{"formula": "Sc2Mo4Al3C3", "sg": "Cmcm", "case": "+0.8% biaxial strain in the (001) plane", "xc": "SevenNet-0 (machine-learned potential)", "strain energy [meV per atom]": 1.134, "average in-plane stress (tensile positive) [GPa]": 1.581}